Simulation summary

orthorhombic lithium niobate (Pna21, No. 33) by rSCAN => computed energy band gap 3.57 eV [experiment: LiNbO3 (trigonal, R3c): band gap = 4.2 eV (single crystal)]